DFT results

tetragonal AgIn3P2Se2 [P-4m2, #115], hole-type charge carriers / HSE06 with spin–orbit coupling / Seebeck coefficient at 600 K (doping 1e+18 per cm³) 640 μV/K / Seebeck coefficient at 600 K (doping 1e+19 per cm³) 443 μV/K / Seebeck coefficient at 600 K (doping 1e+20 per cm³) 257 μV/K / Seebeck coefficient at 600 K (doping 1e+21 per cm³) 109 μV/K
rhombohedral barium orthophosphate (Ba3(PO4)2) [R-3m, #166], conduction electrons / HSE06 with spin–orbit coupling / Seebeck coefficient at 600 K (doping 1e+18 per cm³) -698 μV/K / Seebeck coefficient at 600 K (doping 1e+19 per cm³) -500 μV/K / Seebeck coefficient at 600 K (doping 1e+20 per cm³) -303 μV/K / Seebeck coefficient at 600 K (doping 1e+21 per cm³) -123 μV/K
cubic LiCa4B3N6 [Im-3m, #229], hole-type charge carriers / r2SCAN with spin–orbit coupling / Seebeck coefficient at 600 K (doping 1e+18 per cm³) 657 μV/K / Seebeck coefficient at 600 K (doping 1e+19 per cm³) 459 μV/K / Seebeck coefficient at 600 K (doping 1e+20 per cm³) 266 μV/K / Seebeck coefficient at 600 K (doping 1e+21 per cm³) 103 μV/K
TlF [Pbcm], electrons / HSE06 with spin–orbit coupling / Seebeck coefficient at 600 K (doping 1e+18 per cm³) -587 μV/K / Seebeck coefficient at 600 K (doping 1e+19 per cm³) -390 μV/K / Seebeck coefficient at 600 K (doping 1e+20 per cm³) -201 μV/K / Seebeck coefficient at 600 K (doping 1e+21 per cm³) -60 μV/K
orthorhombic BZO (BaZrO3) [Imma, #74], conduction electrons / r2SCAN with spin–orbit coupling / Seebeck coefficient at 600 K (doping 1e+18 per cm³) -635 μV/K / Seebeck coefficient at 600 K (doping 1e+19 per cm³) -437 μV/K / Seebeck coefficient at 600 K (doping 1e+20 per cm³) -248 μV/K / Seebeck coefficient at 600 K (doping 1e+21 per cm³) -98 μV/K
orthorhombic TiSn3O8 [Immm, #71], hole-type charge carriers / r2SCAN with spin–orbit coupling / Seebeck coefficient at 600 K (doping 1e+18 per cm³) 649 μV/K / Seebeck coefficient at 600 K (doping 1e+19 per cm³) 451 μV/K / Seebeck coefficient at 600 K (doping 1e+20 per cm³) 258 μV/K / Seebeck coefficient at 600 K (doping 1e+21 per cm³) 100 μV/K
monoclinic ZnSb2 [P2_1/c, #14], hole-type charge carriers / HSE06 with spin–orbit coupling / Seebeck coefficient at 600 K (doping 1e+18 per cm³) 522 μV/K / Seebeck coefficient at 600 K (doping 1e+19 per cm³) 325 μV/K / Seebeck coefficient at 600 K (doping 1e+20 per cm³) 140 μV/K / Seebeck coefficient at 600 K (doping 1e+21 per cm³) 32 μV/K
Sr3Hf2TiO9 [P-3m1], holes / HSE06 with spin–orbit coupling / Seebeck coefficient at 600 K (doping 1e+18 per cm³) 800 μV/K / Seebeck coefficient at 600 K (doping 1e+19 per cm³) 602 μV/K / Seebeck coefficient at 600 K (doping 1e+20 per cm³) 404 μV/K / Seebeck coefficient at 600 K (doping 1e+21 per cm³) 209 μV/K
cubic strontium pyrotantalate (Sr2Ta2O7) [Fd-3m, #227], conduction electrons / r2SCAN with spin–orbit coupling / Seebeck coefficient at 600 K (doping 1e+18 per cm³) -677 μV/K / Seebeck coefficient at 600 K (doping 1e+19 per cm³) -480 μV/K / Seebeck coefficient at 600 K (doping 1e+20 per cm³) -288 μV/K / Seebeck coefficient at 600 K (doping 1e+21 per cm³) -124 μV/K
AgCuCdSiSe4 [I-4], electrons / HSE06 with spin–orbit coupling / Seebeck coefficient at 600 K (doping 1e+18 per cm³) -334 μV/K / Seebeck coefficient at 600 K (doping 1e+19 per cm³) -154 μV/K / Seebeck coefficient at 600 K (doping 1e+20 per cm³) -49 μV/K
monoclinic Rb6AlSb3 [P2_1/m, #11], hole-type charge carriers / HSE06 with spin–orbit coupling / Seebeck coefficient at 600 K (doping 1e+18 per cm³) 613 μV/K / Seebeck coefficient at 600 K (doping 1e+19 per cm³) 416 μV/K / Seebeck coefficient at 600 K (doping 1e+20 per cm³) 220 μV/K / Seebeck coefficient at 600 K (doping 1e+21 per cm³) 40 μV/K
cubic Ga7AlSb8 [F-43m, #216], hole-type charge carriers / HSE06 with spin–orbit coupling / Seebeck coefficient at 600 K (doping 1e+18 per cm³) 488 μV/K / Seebeck coefficient at 600 K (doping 1e+19 per cm³) 294 μV/K / Seebeck coefficient at 600 K (doping 1e+20 per cm³) 128 μV/K